First-principles data

* H2O adsorbed on bare C(100)-(2×1), symmetric-dimer reconstruction, non-dissociative adsorption, θ = 0.99 nm⁻²: r²SCAN+rVV10 (remark: a lower magnetic state wasn't used; at best metastable, as a reacted form is lower in r2SCAN+rVV10) shortest nonbonded O···C distance between adsorbate O and surface C 2.98 Å, largest Δr(O–H) upon adsorption 0.002 Å